Calculated properties

[HSE06 ΔSCF on r2SCAN+rVV10 geometries] bare (10-10) face of beta-Si3N4, surface N atom (bonded to 2 Si, and to Al of the adsorbate; level with the adsorbate-free surface's top heavy atom; one of 2 alike) beside reacted AlMe3 (split into CH3Al (on N) and 2 × CH3 (on Si)), coverage 0.76 per nm² (remark: its lab check passed, but had no case like this; other products may be lower): N 1s core-level binding energy (CLBE, from the surface's pre-adsorption vacuum level, aligned to one measured peak) = 402.60 eV, N 1s binding energy shift relative to the substrate peak = -0.99 eV
[r2SCAN+rVV10] AlN(0001) after 6.0 HCl per nm² adsorb on a surface having three Al–NH2 and one Al–NH3 per four top-layer Al atoms, 1.00 nm² cell (remark: the polar slab has an unscreened field): initial-state mean Bader charge of the surface nitrogen atoms that go on to bond 1 added H = -1.52 e, mean net atomic charge (Bader) after modification, surface N with 1 added H neighbours = -1.44 e
[RPBE on rescaled r2SCAN geometries] tantalum nitride in P-6m2, Br bound to the Ta vacancy (remark: not checked against measurements; the small cell strains the interstitial, raising its energy): base-10 logarithm of the number of vacancies per host atom needed to bind half of the bromine atoms at 100 °C = -94.0, base-10 logarithm of the number of vacancies per host atom needed to bind half of the bromine atoms at 400 °C = -52.3, base-10 logarithm of the number of vacancies per host atom needed to bind half of the bromine atoms at 800 °C = -33.0
[HSE06 hybrid DFT] monoclinic hafnia, Zr-for-Hf substitution adjacent to a Sc-for-Hf substitution (ZrHf–ScHf), charge 0, spin 1/2, about C1 symmetry, nucleus: Hf with 7 O at 2.04 to 2.23 Å, 2.23 Å from the atom with the most spin (remark: the isotropic part lacks core polarization): A_iso(¹⁷⁷Hf) = -14.2 MHz, ¹⁷⁷Hf anisotropic hyperfine parameter b (A∥ = a + 2b) = -0.67 MHz
[RPBE//rev-vdW-DF2] CH3O on MeCp-covered Ru(0001) (MeCp coverage 1.9 nm⁻²), 1.59 nm² cell (remark: the same calculation in rev-vdW-DF2 missed its lab check on clean surfaces; the clean surface's cell may differ in width): adsorption energy difference from the bare surface (positive if weaker) = 0.15 eV
[r2SCAN on HSE06 geometries] 4H-SiC in P63mc, Si on C's site next to vanadium (V, which isn't a vacancy) on Si's site, 4H polytype, charge 0, spin 1/2, on the quasi-cubic site of C and the quasi-cubic site of Si, about C1 symmetry, nucleus: C with 3 Si at 1.85 to 1.86 Å and 1 V at 1.97 Å, 1.97 Å from the atom with the most spin: Voronoi atomic spin population ρ = 0.007 electrons
[HSE06 hybrid DFT] Si4O5N2 layer on Si(001), Si dangling bond (backed by three Si, a model of the Pb1 centre) with added S near the interface, 1.1 Å into the Si from interface 2 (remark: one site in one model; the passivant also bonds to other atoms): total spin moment in charge state +1 = 0.00 μB, S–Si bond length, the shortest bond of the S atom, in charge state +1 = 2.058 Å, intrinsic atomic orbital (IAO) partial charge of S in charge state +1 = -0.19 e
[r2SCAN with half a core hole] amorphous In-Ga-Zn oxide (In:Ga:Zn = 3:2:1), O atom (neighbours Ga at 1.82 Å (which has 4 O), In at 2.13 Å (6 O), In at 2.19 Å (6 O); 3.36 Å from the defect) at an O vacancy (charge +2; the missing O was bonded to 1 In and 2 Ga; nearest metals In at 2.3 Å, Ga at 2.3 Å, Ga at 2.4 Å, In at 2.9 Å and In at 3.4 Å), 1 eV broadening, energy scale calibrated to ZnO's measured peak (remark: not checked against measurements; a learned potential made the glass; includes a lasting rearrangement of the glass): O K-edge XANES peak height (absolute cross section, peak 1 of 5) = 1.06 Mb, maximum cross-section σ_max of O K-edge absorption peak 2 of 5 = 1.10 Mb, O K-edge absorption cross section at the 3rd of 5 peaks = 1.08 Mb, σ_peak (O K-edge, peak 4 of 5) = 0.56 Mb, σ_peak (O K-edge, peak 5 of 5) = 0.42 Mb
[HSE06+D3(BJ)//r2SCAN+rVV10] Ag monomer on monolayer MoSe2 (remark: the same calculation in r2SCAN+rVV10 missed its lab check on metal adatoms): ΔE_ads from the free atom (negative = exothermic) = -0.871 eV
[BEEF-vdW on rev-vdW-DF2 geometries] clean gold (111) surface, ordered monolayer of the carboxylic acid C13H10O2 (R-COOH → RCOO* + ½ H2, R = biphenyl-4-yl) (remark: not checked against measurements; without the herringbone reconstruction; a small difference, which magnifies errors): ΔE_rxn per additional molecule for a coverage change from 3.43 to 3.92 nm⁻² (exothermic if negative) = -0.6 eV, ΔE_rxn per additional molecule for a coverage change from 3.92 to 4.58 nm⁻² (exothermic if negative) = -0.4 eV
[HSE06 on r2SCAN geometries] indium zinc oxide (amorphous, 1 In per 3 Zn), O atom (bonded to 1 In and 2 Zn at 1.85 to 2.06 Å), defect-free, quenched sample 6 (remark: such values missed their lab check; a learned potential made the glass): C_Q(¹⁷O) = 5.03 MHz
[r2SCAN meta-GGA] indium gallium oxide (amorphous, 1 In per 2 Ga), Ga atom (bonded to 5 O at 1.86 to 2.34 Å), defect-free, quenched sample 6 (remark: such values missed their lab check; a learned potential made the glass): ⁷¹Ga quadrupolar coupling constant C_Q = -11.5 MHz, EFG asymmetry parameter η = 0.85
[HISS] tetragonal STO in I4/mcm, Zn-for-Ti substitution (ZnTi), net spin 0 μB at charge 0 and 1 μB at charge -1 (remark: one charge is never the lowest (negative U); depends on the cell's size; may include a distortion of the host itself; from an extrapolated curve; such values missed their lab check): Franck–Condon energy EFC in final charge state 0, from the ground-state geometry of initial charge state -1 = 4.26 eV, Franck–Condon energy EFC in final charge state -1, from the ground-state geometry of initial charge state 0 = 4.60 eV
[HSE06 on r2SCAN geometries] AlN (P63mc) with Bi on 2.78% of the N sites (1.3×10²¹ cm⁻³), periodic array of neutral dopants, at the undoped r2SCAN lattice, no spin-orbit coupling (remark: not checked against measurements): computed mean energy of the second-lowest Bi p level in the gap (above the valence band edge) = 2.39 eV, computed bottom of the second-lowest Bi p level in the gap (above the valence band edge) = 2.32 eV, computed top of the second-lowest Bi p level in the gap (above the valence band edge) = 2.50 eV, filling of the second-lowest Bi p level in the gap = 100 %, share on Bi of the second-lowest Bi p level in the gap = 45 %
[binary-encounter-Bethe (BEB) theory on G0W0 levels//ωB97X-D3(BJ)] gaseous PH(NHMe)2, name: bis(methylamino)phosphine (remark: not checked against measurements): 10 eV total electron ionisation (EI) cross-section = 0.311 Å², 12 eV total electron ionisation (EI) cross-section = 1.22 Å², 15 eV total electron ionisation (EI) cross-section = 2.73 Å², 20 eV total electron ionisation (EI) cross-section = 6.11 Å², 30 eV total electron ionisation (EI) cross-section = 11.0 Å², 50 eV total electron ionisation (EI) cross-section = 14.9 Å²
[rev-vdW-DF2] clean tungsten (110) surface, ordered monolayer of the carboxylic acid C7HF5O2 (R-COOH → RCOO* + ½ H2, R = pentafluorophenyl), 3.54 molecules per nm², 2 per cell (remark: a carboxylate has bent over, and binds through its carbon too): mean number of surface anchoring bonds = 4 per molecule, mean O_ads–W_surf bond length = 2.14 Å, mean C_ads–W_surf bond length = 2.53 Å